Calculated properties

B2GP-PLYP-D3(BJ)//ωB97X-D3(BJ) run on dissociative (e,2e) ionization of gas-phase In(SiH3)2 to SiH3⁺ and neutral In(SiH3) (remark: not checked against measurements) finished: thermochemical threshold at 0 K = 9.25 eV
PBE0-D3(BJ)//ωB97X-D3(BJ) run on reaction NbO(OH)(g) + e⁻ → Nb(OH)⁺(g) + O(g) + 2e⁻ (remark: not checked against measurements) finished: thermochemical threshold at 0 K = 13.85 eV
B2GP-PLYP-D3(BJ)//ωB97X-D3(BJ) run on ion-pair dissociation of gaseous Sn(SH) into Sn⁺ and SH⁻ by electron impact (remark: not checked against measurements) finished: thermochemical threshold at 0 K = 7.88 eV
r2SCAN-D4//ωB97X-D3(BJ) run on reaction SO2Br2(g) + e⁻ → SOBr2⁺(g) + O(g) + 2e⁻ (remark: not checked against measurements) finished: thermochemical threshold at 0 K = 14.12 eV